Relaxed structures from a DFT study of interstitial Si near the interface of SiO2 on Si(001) (model 3)

They can include metastable forms and reference structures, such as a clean host or a free molecule. Learned potentials proposed many of the starting structures, and made any amorphous part.

A periodic cell (H6O69Si134), relaxed in r2SCAN:
209
Lattice="10.8886 0 0 0 10.8886 0 0.5359 0.1607 30.0152" pbc="T T T"
O 2.81 8.203 0.137
O 8.313 2.715 0.243
Si 4.413 4.108 0.631
Si 1.657 7.112 0.599
Si 3.928 9.327 0.615
Si 1.28 1.305 0.699
Si 7.251 1.563 0.767
Si 9.421 3.782 0.846
Si 7.46 7.386 0.767
Si 9.152 9.1 0.754
Si 2.829 5.421 1.833
Si 5.583 8.228 1.929
Si 2.831 0.054 1.952
Si 8.327 5.534 1.976
Si 0.106 8.221 1.975
Si 5.689 2.781 2.057
Si 8.315 10.857 2.092
Si 0.048 2.631 2.173
Si 4.234 6.779 3.247
Si 4.233 1.401 3.318
Si 1.499 4.105 3.309
Si 1.47 9.592 3.342
Si 6.993 4.179 3.401
Si 9.727 6.806 3.376
Si 6.851 9.582 3.398
Si 9.641 1.283 3.518
Si 2.877 8.181 4.621
Si 2.871 2.765 4.681
Si 0.187 5.459 4.729
Si 5.574 5.496 4.716
Si 8.297 8.193 4.683
Si 5.55 0.065 4.752
Si 8.313 2.764 4.757
Si 0.166 10.875 4.813
Si 1.524 1.409 6.086
Si 6.933 1.419 6.099
Si 4.226 4.122 6.064
Si 9.708 4.107 6.09
Si 1.548 6.848 6.05
Si 6.953 6.85 6.075
Si 4.199 9.544 6.052
Si 9.651 9.524 6.101
Si 8.313 0.046 7.439
Si 5.585 2.78 7.44
Si 2.892 5.497 7.433
Si 8.335 5.48 7.42
Si 0.166 8.185 7.419
Si 5.591 8.221 7.428
Si 2.869 10.92 7.427
Si 0.168 2.759 7.46
Si 4.228 1.407 8.775
Si 9.676 1.403 8.816
Si 1.536 4.133 8.795
Si 6.978 4.124 8.786
Si 9.713 6.831 8.779
Si 4.254 6.855 8.81
Si 1.502 9.569 8.787
Si 6.945 9.587 8.797
Si 5.584 0.082 10.145
Si 2.905 2.779 10.148
Si 5.65 5.494 10.146
Si 8.348 8.211 10.102
Si 8.311 2.768 10.182
Si 11.067 5.48 10.153
Si 2.875 8.231 10.153
Si 11.053 10.936 10.16
Si 1.538 1.429 11.502
Si 4.305 4.123 11.501
Si 9.699 4.14 11.517
Si 1.546 6.837 11.515
Si 7.037 6.849 11.489
Si 4.228 9.623 11.504
Si 9.665 9.573 11.487
Si 6.905 1.431 11.552
Si 2.994 5.502 12.841
Si 11.009 8.182 12.821
Si 5.665 8.255 12.751
Si 8.259 10.905 12.837
Si 2.893 0.111 12.901
Si 11.064 2.781 12.851
Si 8.373 5.499 12.913
Si 5.593 2.814 12.987
Si 9.604 1.422 14.116
Si 1.61 4.143 14.15
Si 4.425 6.9 14.143
Si 1.479 9.558 14.106
Si 6.931 9.531 14.24
Si 7.012 4.198 14.338
Si 9.714 6.872 14.303
Si 4.218 1.447 14.38
Si 3 8.291 15.328
Si 10.901 10.848 15.389
Si 0.353 5.546 15.511
Si 8.388 2.795 15.641
Si 5.629 10.916 15.635
Si 2.996 3.025 15.697
Si 5.851 5.76 15.692
Si 8.276 8.184 15.668
O 0.96 1.033 16.179
Si 2.006 6.79 16.741
Si 10.121 3.945 16.785
Si 4.202 4.64 16.786
Si 7.248 1.157 16.946
Si 4.141 9.582 16.881
Si 9.416 9.795 16.853
O 2.275 2.763 17.21
Si 0.741 2.208 17.279
O 3.112 5.744 17.341
Si 7.059 7.026 17.373
O 8.362 10.931 17.428
H 3.199 10.485 17.603
O 1.538 7.785 17.966
O 4.77 3.821 18.067
O 10.068 9.027 18.146
O 6.526 1.804 18.264
Si 5.425 8.406 18.453
O 11.098 1.444 18.603
Si 10.482 5.452 18.566
Si 10.971 7.782 18.699
Si 5.988 3.196 18.891
O 7.206 4.237 18.93
H 0.916 4.936 19.007
Si 7.81 5.672 19.338
O 5.947 9.713 19.326
O 4.739 7.408 19.582
O 9.349 5.355 19.739
Si 10.736 1.248 20.16
O 11.143 8.126 20.286
O 5.475 3.005 20.388
O 9.139 1.066 20.452
O 7.297 6.293 20.741
O 0.575 10.775 20.675
O 4.512 0.636 20.821
Si 5.542 10.284 20.794
O 11.244 2.568 20.908
O 2.963 2.712 21.195
Si 4.435 7.562 21.178
Si 4.466 2.174 21.32
Si 10.881 9.382 21.276
O 2.9 7.127 21.441
O 1.433 4.863 21.518
O 9.278 9.572 21.511
O 6.914 10.773 21.482
O 4.775 9.095 21.585
Si 8.498 10.994 21.606
Si 1.537 3.247 21.755
O 5.302 6.636 22.178
Si 6.792 6.032 22.256
Si 2.221 5.988 22.367
O 6.804 4.449 22.617
O 0.711 9.111 22.693
O 5.059 2.38 22.815
O 8.761 0.785 23.048
O 3.364 5.146 23.146
O 1.277 2.814 23.284
O 7.601 6.849 23.395
O 1.287 6.677 23.484
Si 6.086 3.365 23.594
Si 0.573 8.061 23.911
H 1.787 3.229 23.988
O 9.916 7.743 24.175
O 7.166 2.446 24.362
Si 8.085 1.118 24.472
O 5.252 4.226 24.684
Si 3.865 5.046 24.669
Si 8.524 7.154 24.69
O 7.184 10.724 24.93
O 1.23 8.669 25.241
O 4.054 6.511 25.309
O 2.683 4.181 25.368
O 9.297 1.426 25.5
O 8.748 5.759 25.496
O 7.893 8.272 25.691
O 5.39 8.807 25.742
H 2.809 10.56 25.812
Si 6.855 9.495 25.938
O 0.726 2.663 26.241
Si 4.49 7.622 26.407
Si 2.084 9.423 26.388
Si 10.105 2.207 26.656
Si 2.012 3.532 26.682
O 9.3 3.577 27.006
Si 8.957 5.166 26.987
O 3.155 8.337 26.987
O 3.119 2.579 27.368
O 5.282 4.141 27.423
O 6.925 10.139 27.433
O 5.336 6.82 27.547
O 1.079 9.975 27.534
O 5.402 1.437 27.722
O 1.647 4.756 27.659
O 10.183 5.997 27.68
O 7.581 5.393 27.8
O 10.268 1.15 27.88
Si 4.581 2.798 28.019
Si 6.001 5.444 28.095
Si 6.158 0.214 28.485
Si 0.567 5.527 28.574
Si 11.004 10.76 28.567
O 9.928 9.714 29.188
O 1.348 6.746 29.296
H 7.723 7.304 29.347
O 5.08 10.195 29.285
O 7.215 0.906 29.488
O 4.445 3.085 29.61
O 10.892 4.46 29.634
H 2.343 2.42 29.736
O 5.772 5.35 29.704
O 0.949 0.366 29.859

A periodic cell (H6O69Si134, charge +2), relaxed in HSE06:
209
Lattice="10.8886 0 0 0 10.8886 0 0.5359 0.1607 30.0152" pbc="T T T"
O 2.819 8.194 0.175
O 8.316 2.712 0.277
Si 4.422 4.114 0.647
Si 1.666 7.104 0.622
Si 3.939 9.314 0.639
Si 1.299 1.288 0.732
Si 7.256 1.562 0.793
Si 7.466 7.383 0.798
Si 9.157 9.103 0.77
Si 9.43 3.78 0.853
Si 2.834 5.418 1.857
Si 2.835 0.031 1.985
Si 8.327 5.523 1.993
Si 0.102 8.209 1.99
Si 5.584 8.214 1.956
Si 5.682 2.771 2.074
Si 8.311 10.848 2.114
Si 0.051 2.622 2.183
Si 4.228 1.389 3.336
Si 1.494 4.095 3.322
Si 4.227 6.77 3.271
Si 6.985 4.17 3.414
Si 9.72 6.796 3.39
Si 1.461 9.573 3.361
Si 6.844 9.573 3.415
Si 9.637 1.275 3.529
Si 2.857 8.158 4.64
Si 2.855 2.745 4.69
Si 0.169 5.437 4.738
Si 5.559 5.477 4.728
Si 8.28 8.175 4.689
Si 5.533 0.048 4.767
Si 8.295 2.745 4.763
Si 0.149 10.856 4.823
Si 1.504 1.39 6.092
Si 6.913 1.401 6.106
Si 4.205 4.102 6.069
Si 9.681 4.087 6.096
Si 1.52 6.822 6.062
Si 6.929 6.835 6.08
Si 4.175 9.526 6.06
Si 9.626 9.505 6.105
Si 5.555 2.755 7.441
Si 2.859 5.463 7.436
Si 8.296 5.454 7.418
Si 5.558 8.197 7.43
Si 11.014 8.152 7.421
Si 2.838 10.893 7.432
Si 8.281 10.908 7.441
Si 0.136 2.73 7.46
Si 4.197 1.381 8.773
Si 9.643 1.372 8.812
Si 1.501 4.096 8.797
Si 6.93 4.107 8.786
Si 4.21 6.83 8.802
Si 9.661 6.8 8.78
Si 1.461 9.535 8.778
Si 6.908 9.562 8.798
Si 5.544 0.055 10.144
Si 2.857 2.728 10.148
Si 11.024 5.449 10.139
Si 5.581 5.464 10.146
Si 2.828 8.197 10.143
Si 8.282 8.167 10.104
Si 8.271 2.746 10.158
Si 11.001 10.881 10.151
Si 1.499 1.351 11.488
Si 6.879 1.413 11.529
Si 4.225 4.096 11.502
Si 9.657 4.107 11.495
Si 1.481 6.816 11.503
Si 6.943 6.825 11.495
Si 9.61 9.516 11.478
Si 4.175 9.591 11.488
Si 11.005 2.696 12.796
Si 2.886 5.465 12.844
Si 10.95 8.136 12.833
Si 5.568 8.234 12.778
Si 8.21 10.861 12.803
Si 5.545 2.792 12.949
Si 8.315 5.476 12.867
Si 2.825 10.907 12.913
Si 9.601 1.319 14.076
Si 1.466 4.087 14.124
Si 4.263 6.894 14.161
Si 1.421 9.466 14.168
Si 6.861 9.541 14.222
Si 4.21 1.362 14.313
Si 6.984 4.16 14.28
Si 9.614 6.839 14.288
Si 10.933 10.847 15.443
Si 8.341 2.671 15.512
Si 2.985 2.97 15.532
Si 11.018 5.395 15.519
Si 2.832 8.169 15.518
Si 5.894 5.865 15.565
Si 8.258 8.268 15.62
Si 5.555 10.884 15.666
O 1.097 1.044 16.159
Si 4.275 4.639 16.463
Si 10.006 3.715 16.783
Si 1.687 6.568 16.795
Si 7.21 1.163 16.912
Si 3.976 9.638 16.907
Si 9.4 9.823 16.914
Si 0.737 2.13 17.297
O 2.313 2.854 17.279
O 2.934 5.421 17.318
Si 6.904 7.222 17.252
O 8.322 10.961 17.456
H 3.03 10.571 17.58
O 4.643 3.935 18.013
O 6.555 2.053 18.142
H 9.572 4.109 18.136
O 1.016 7.095 18.172
O 9.991 8.964 18.181
Si 5.329 8.545 18.412
O 0.34 1.358 18.637
Si 2.827 4.075 18.585
Si 6.078 3.415 18.84
O 7.234 4.536 18.798
O 9.472 6.416 18.897
Si 10.561 7.632 18.923
Si 7.883 6.042 19.111
O 5.965 9.793 19.269
O 4.73 7.479 19.514
Si 10.859 1.209 20.218
O 5.472 3.201 20.285
O 11.012 8.071 20.399
O 9.262 1.092 20.498
O 7.695 6.259 20.705
O 0.65 10.71 20.703
O 4.662 0.754 20.753
Si 5.621 10.347 20.764
O 0.543 2.544 20.882
Si 4.525 7.609 21.139
Si 4.622 2.264 21.32
O 3.101 2.744 21.306
Si 10.907 9.367 21.372
O 7.005 10.802 21.421
O 3.018 7.136 21.453
O 4.837 9.153 21.528
O 1.541 4.876 21.554
O 9.327 9.626 21.619
Si 8.567 0.162 21.657
Si 1.644 3.264 21.811
O 5.525 6.66 21.956
Si 7.011 6.077 22.183
Si 2.334 6.01 22.402
O 6.971 4.514 22.608
O 5.322 2.436 22.746
O 0.788 9.101 22.745
O 8.769 0.873 23.072
O 3.504 5.196 23.154
O 1.319 2.818 23.309
O 7.731 6.919 23.35
O 1.403 6.695 23.508
Si 6.253 3.45 23.612
H 1.782 3.223 24.05
Si 0.672 8.057 23.978
O 10.028 7.708 24.236
O 7.288 2.54 24.432
Si 8.14 1.167 24.531
O 5.35 4.266 24.667
Si 3.953 5.067 24.697
Si 8.594 7.19 24.706
O 7.209 10.792 24.959
O 4.127 6.527 25.335
O 1.334 8.683 25.281
O 2.76 4.196 25.366
O 9.38 1.411 25.526
O 8.733 5.793 25.52
O 7.963 8.348 25.648
O 5.454 8.811 25.751
Si 6.899 9.536 25.95
H 2.868 10.591 25.898
O 0.785 2.69 26.223
Si 4.563 7.633 26.44
Si 2.157 9.437 26.454
Si 10.178 2.22 26.671
Si 2.064 3.556 26.683
O 9.355 3.586 26.985
Si 8.987 5.169 26.997
O 3.236 8.349 27.029
O 3.158 2.6 27.372
O 5.327 4.139 27.442
O 6.947 10.155 27.45
O 5.408 6.818 27.563
O 1.12 9.953 27.583
O 1.673 4.768 27.659
O 10.217 6 27.674
O 5.414 1.435 27.764
O 7.628 5.367 27.838
O 10.357 1.169 27.893
Si 4.611 2.806 28.042
Si 6.047 5.435 28.123
Si 6.174 0.211 28.516
Si 0.588 5.524 28.583
Si 11.04 10.758 28.596
O 9.941 9.732 29.212
O 1.368 6.728 29.322
O 5.108 10.183 29.321
H 7.724 7.296 29.382
O 7.226 0.901 29.52
O 4.445 3.107 29.624
O 10.893 4.462 29.638
O 5.794 5.346 29.727
H 2.387 2.39 29.774
O 0.969 0.348 29.9

A periodic cell (H6O69Si134, charge +2), relaxed in HSE06:
209
Lattice="10.8886 0 0 0 10.8886 0 0.5359 0.1607 30.0152" pbc="T T T"
O 2.826 8.179 0.188
O 8.327 2.698 0.282
Si 4.412 4.104 0.629
Si 1.674 7.086 0.622
Si 3.941 9.304 0.648
Si 1.295 1.266 0.72
Si 7.256 1.553 0.784
Si 9.444 3.766 0.849
Si 7.465 7.368 0.789
Si 9.152 9.093 0.752
Si 2.841 5.405 1.871
Si 2.827 0.015 1.992
Si 8.328 5.508 1.99
Si 0.097 8.194 1.984
Si 5.59 8.198 1.964
Si 5.673 2.758 2.065
Si 8.31 10.833 2.112
Si 0.062 2.605 2.187
Si 4.227 1.374 3.335
Si 1.5 4.079 3.329
Si 4.231 6.756 3.277
Si 6.98 4.154 3.404
Si 9.719 6.781 3.386
Si 1.457 9.552 3.36
Si 6.85 9.557 3.42
Si 9.638 1.261 3.524
Si 2.861 2.727 4.702
Si 0.168 5.423 4.742
Si 5.564 5.461 4.737
Si 2.857 8.141 4.652
Si 8.285 8.157 4.7
Si 5.534 0.034 4.772
Si 8.293 2.729 4.765
Si 0.148 10.836 4.829
Si 1.506 1.369 6.096
Si 6.915 1.385 6.111
Si 4.212 4.085 6.079
Si 9.682 4.071 6.097
Si 1.518 6.804 6.069
Si 6.935 6.815 6.088
Si 4.178 9.511 6.065
Si 9.633 9.483 6.115
Si 2.855 5.442 7.445
Si 8.302 5.434 7.433
Si 0.132 8.135 7.443
Si 5.56 8.178 7.438
Si 2.842 10.876 7.445
Si 8.284 10.889 7.448
Si 0.135 2.71 7.465
Si 5.564 2.74 7.46
Si 4.203 1.363 8.786
Si 9.646 1.35 8.817
Si 1.5 4.07 8.805
Si 6.945 4.087 8.81
Si 4.208 6.809 8.802
Si 9.667 6.777 8.797
Si 1.47 9.521 8.798
Si 6.913 9.542 8.803
Si 8.287 8.153 10.116
Si 2.857 2.703 10.164
Si 8.283 2.712 10.186
Si 11.025 5.417 10.158
Si 5.579 5.45 10.151
Si 2.841 8.178 10.158
Si 5.555 10.923 10.156
Si 11.004 10.872 10.171
Si 1.505 1.331 11.52
Si 4.234 4.07 11.502
Si 9.678 4.056 11.527
Si 1.492 6.789 11.502
Si 6.928 6.822 11.497
Si 9.615 9.504 11.492
Si 4.203 9.566 11.503
Si 6.886 1.377 11.56
Si 8.278 5.435 12.83
Si 2.919 5.457 12.838
Si 10.96 8.113 12.823
Si 5.593 8.24 12.828
Si 11.039 2.674 12.874
Si 8.223 10.833 12.85
Si 2.835 10.867 12.925
Si 5.535 2.762 12.969
Si 9.613 1.281 14.138
Si 1.539 4.11 14.164
Si 9.583 6.791 14.205
Si 4.269 6.88 14.165
Si 1.459 9.403 14.173
Si 4.215 1.314 14.342
Si 6.961 4.144 14.285
Si 6.888 9.53 14.311
Si 10.985 5.414 15.448
Si 8.3 2.659 15.53
Si 2.845 8.093 15.547
Si 10.972 10.752 15.462
Si 3.02 2.944 15.603
Si 5.821 5.847 15.585
Si 8.292 8.148 15.632
Si 5.562 10.9 15.76
O 1.11 0.978 16.165
Si 4.724 4.214 16.625
Si 10.005 3.722 16.701
Si 1.469 6.67 16.826
Si 4.009 9.56 16.927
Si 9.439 9.698 16.918
Si 7.284 1.142 17.015
Si 0.663 2.089 17.249
O 8.36 10.855 17.212
O 2.215 2.84 17.277
Si 6.976 7.078 17.289
O 5.856 3.39 17.428
H 3.07 10.448 17.669
O 2.126 5.52 17.811
O 0.77 7.66 17.885
H 9.712 4.174 18.068
Si 2.955 4.212 18.176
Si 5.423 8.483 18.402
O 9.664 9.086 18.421
O 11.124 1.328 18.585
O 7.222 1.742 18.556
Si 6.628 3.211 18.852
O 9.595 6.454 19.021
Si 10.49 7.811 18.981
O 7.716 4.386 19.065
Si 8.038 5.985 19.205
O 6.051 9.764 19.223
O 4.797 7.465 19.532
O 5.583 3.245 20.059
Si 10.868 1.274 20.191
O 11.122 8.177 20.412
O 4.732 0.814 20.591
O 9.298 1.181 20.566
O 0.609 2.648 20.72
O 7.702 6.371 20.742
Si 5.673 10.392 20.678
O 0.699 10.818 20.738
O 3.179 2.886 20.978
Si 4.691 2.353 21.085
Si 4.558 7.677 21.138
O 1.605 4.957 21.411
Si 10.969 9.462 21.392
O 7.034 10.839 21.392
O 3.04 7.241 21.452
O 4.855 9.237 21.471
Si 1.75 3.342 21.62
O 9.377 9.675 21.606
Si 8.591 0.196 21.659
O 5.53 6.753 22.02
Si 7.013 6.15 22.205
Si 2.333 6.082 22.331
O 5.293 2.537 22.562
O 6.97 4.577 22.597
O 0.815 9.191 22.785
O 8.768 0.855 23.104
O 1.528 2.818 23.113
O 3.471 5.252 23.115
O 1.345 6.721 23.417
O 7.74 6.961 23.389
Si 6.207 3.476 23.522
H 1.937 3.247 23.872
Si 0.678 8.089 23.961
O 7.202 2.525 24.349
O 10.034 7.776 24.255
Si 8.08 1.178 24.521
O 5.294 4.25 24.604
Si 3.918 5.081 24.651
Si 8.612 7.231 24.729
O 7.157 10.802 24.966
O 2.719 4.201 25.305
O 4.102 6.518 25.34
O 1.38 8.638 25.282
O 9.288 1.456 25.549
O 8.77 5.83 25.537
O 7.971 8.374 25.683
O 5.448 8.793 25.744
H 2.869 10.587 25.902
Si 6.879 9.54 25.952
O 0.76 2.669 26.171
Si 4.554 7.623 26.438
Si 2.165 9.425 26.454
Si 2.033 3.551 26.621
Si 10.156 2.229 26.66
O 9.379 3.614 27.008
Si 8.995 5.193 27.01
O 3.246 8.352 27.052
O 3.14 2.616 27.325
O 5.328 4.131 27.423
O 6.918 10.155 27.456
O 1.632 4.756 27.606
O 5.401 6.809 27.561
O 1.11 9.941 27.571
O 10.202 6.026 27.726
O 5.379 1.431 27.768
O 7.622 5.37 27.834
O 10.356 1.168 27.876
Si 4.583 2.811 28.015
Si 6.042 5.427 28.11
Si 6.154 0.216 28.516
Si 0.592 5.51 28.578
Si 11.032 10.753 28.577
O 9.93 9.729 29.199
O 1.403 6.695 29.318
O 5.102 10.188 29.34
H 7.711 7.282 29.377
O 7.217 0.911 29.508
O 4.406 3.121 29.598
O 10.918 4.443 29.644
O 5.791 5.333 29.717
H 2.388 2.361 29.758
O 0.955 0.334 29.892

A periodic cell (H6O69Si134, charge +1, net moment 1 μB), relaxed in HSE06:
209
Lattice="10.8886 0 0 0 10.8886 0 0.5359 0.1607 30.0152" pbc="T T T"
O 2.811 8.197 0.168
O 8.308 2.719 0.265
Si 4.408 4.124 0.642
Si 1.657 7.107 0.617
Si 3.929 9.319 0.64
Si 1.294 1.29 0.724
Si 7.244 1.573 0.787
Si 9.425 3.785 0.842
Si 7.459 7.392 0.791
Si 9.148 9.116 0.761
Si 2.824 5.423 1.856
Si 2.825 0.035 1.983
Si 8.321 5.528 1.985
Si 0.092 8.215 1.981
Si 5.576 8.218 1.953
Si 5.671 2.781 2.067
Si 8.297 10.856 2.108
Si 0.04 2.622 2.174
Si 4.22 1.395 3.333
Si 1.485 4.095 3.318
Si 4.218 6.774 3.27
Si 6.977 4.176 3.408
Si 9.712 6.801 3.384
Si 1.451 9.575 3.358
Si 6.835 9.577 3.413
Si 9.626 1.28 3.525
Si 2.847 8.162 4.639
Si 2.847 2.748 4.69
Si 0.161 5.44 4.733
Si 5.55 5.48 4.726
Si 8.271 8.177 4.687
Si 5.525 0.052 4.765
Si 8.285 2.75 4.762
Si 0.137 10.857 4.819
Si 1.495 1.389 6.088
Si 6.905 1.404 6.106
Si 4.197 4.105 6.071
Si 9.675 4.09 6.095
Si 1.511 6.824 6.062
Si 6.921 6.837 6.078
Si 4.166 9.53 6.059
Si 9.618 9.506 6.105
Si 5.549 2.758 7.445
Si 2.85 5.467 7.439
Si 8.289 5.456 7.419
Si 5.548 8.198 7.428
Si 11.005 8.153 7.424
Si 2.828 10.896 7.433
Si 8.272 10.908 7.442
Si 11.017 2.728 7.457
Si 4.186 1.385 8.775
Si 9.637 1.371 8.812
Si 1.492 4.094 8.796
Si 6.931 4.106 8.791
Si 4.205 6.832 8.805
Si 9.653 6.8 8.786
Si 1.454 9.535 8.78
Si 6.895 9.563 8.798
Si 5.53 0.054 10.144
Si 11.008 5.434 10.141
Si 5.582 5.466 10.147
Si 2.818 8.196 10.147
Si 8.271 8.17 10.106
Si 2.855 2.739 10.154
Si 8.269 2.74 10.167
Si 10.998 10.886 10.155
Si 1.493 1.363 11.491
Si 6.861 1.414 11.529
Si 4.236 4.101 11.51
Si 9.651 4.093 11.518
Si 1.482 6.787 11.492
Si 6.939 6.826 11.504
Si 9.602 9.519 11.478
Si 4.159 9.598 11.494
Si 11.027 2.71 12.83
Si 10.94 8.106 12.8
Si 5.546 8.228 12.775
Si 8.198 10.87 12.803
Si 2.895 5.465 12.853
Si 8.292 5.457 12.883
Si 2.822 10.936 12.919
Si 5.544 2.785 12.964
Si 9.581 1.338 14.084
Si 1.4 9.456 14.104
Si 1.548 4.054 14.162
Si 4.254 6.905 14.176
Si 6.838 9.541 14.207
Si 4.175 1.418 14.346
Si 6.945 4.178 14.323
Si 9.633 6.796 14.275
Si 10.849 10.746 15.387
Si 8.333 2.701 15.543
Si 11.096 5.4 15.502
Si 2.797 8.203 15.484
Si 5.724 5.761 15.63
Si 8.211 8.195 15.565
Si 5.545 10.908 15.644
Si 3.009 2.981 15.704
O 1.012 0.843 16.162
Si 10.114 3.688 16.758
Si 4.163 4.63 16.826
Si 1.769 6.571 16.807
Si 7.221 1.148 16.901
Si 3.963 9.657 16.873
Si 9.32 9.738 16.85
Si 0.804 2.024 17.238
O 2.312 2.619 17.203
Si 6.836 7.199 17.193
O 2.969 5.622 17.383
O 8.299 10.899 17.408
H 3.051 10.591 17.586
O 4.918 3.972 18.111
O 1 7.194 18.127
O 6.703 1.993 18.199
O 9.818 8.885 18.191
Si 5.316 8.564 18.381
O 11.167 1.323 18.595
Si 6.216 3.386 18.842
O 7.435 4.49 18.811
Si 10.312 4.603 18.891
O 9.548 6.25 18.883
Si 10.577 7.665 18.889
Si 7.783 6.054 19.087
O 5.951 9.815 19.246
O 4.747 7.507 19.512
H 9.687 4.071 20.12
Si 10.915 1.166 20.176
O 5.814 3.131 20.363
O 10.927 8.023 20.406
O 9.328 1.11 20.535
O 0.668 10.636 20.64
O 7.699 6.333 20.682
Si 5.628 10.374 20.739
O 4.677 0.782 20.776
O 0.696 2.461 20.838
O 3.264 2.93 21.059
Si 4.527 7.641 21.122
Si 4.733 2.327 21.252
Si 10.894 9.346 21.363
O 7.027 10.815 21.386
O 1.558 4.87 21.503
O 3.017 7.172 21.453
O 4.851 9.181 21.523
Si 8.58 0.186 21.653
Si 1.811 3.257 21.686
O 9.333 9.643 21.65
O 5.523 6.69 21.954
Si 7.011 6.121 22.17
Si 2.335 6.013 22.358
O 6.99 4.563 22.612
O 0.798 9.077 22.722
O 5.267 2.506 22.763
O 8.747 0.895 23.077
O 3.503 5.22 23.135
O 1.623 2.735 23.19
O 7.747 6.966 23.329
O 1.37 6.664 23.465
Si 6.24 3.498 23.598
H 2.034 3.192 23.929
Si 0.682 8.039 23.957
O 10.038 7.727 24.255
O 7.268 2.576 24.421
Si 8.11 1.199 24.524
O 5.367 4.341 24.663
Si 3.95 5.103 24.677
Si 8.591 7.222 24.698
O 7.175 10.828 24.96
O 2.772 4.206 25.343
O 4.086 6.564 25.326
O 1.374 8.658 25.25
O 9.35 1.435 25.523
O 8.715 5.825 25.515
O 7.957 8.385 25.632
O 5.444 8.826 25.744
Si 6.882 9.562 25.941
H 2.848 10.608 25.882
O 0.771 2.704 26.183
Si 4.548 7.653 26.435
Si 2.148 9.444 26.436
Si 2.049 3.571 26.648
Si 10.169 2.24 26.653
O 9.355 3.612 26.97
Si 8.974 5.191 26.988
O 3.235 8.38 27.04
O 3.134 2.619 27.36
O 5.311 4.144 27.431
O 6.93 10.17 27.446
O 5.394 6.824 27.546
O 1.082 9.952 27.541
O 1.643 4.785 27.617
O 10.197 6.024 27.675
O 5.384 1.441 27.757
O 7.611 5.374 27.827
O 10.357 1.19 27.876
Si 4.587 2.816 28.033
Si 6.03 5.441 28.111
Si 6.155 0.224 28.513
Si 0.576 5.532 28.569
Si 11.032 10.77 28.575
O 9.931 9.755 29.203
O 1.367 6.727 29.31
O 5.097 10.191 29.32
H 7.714 7.305 29.375
O 7.21 0.922 29.507
O 4.428 3.12 29.614
O 10.886 4.463 29.62
O 5.777 5.355 29.714
H 2.382 2.405 29.777
O 0.989 0.352 29.862
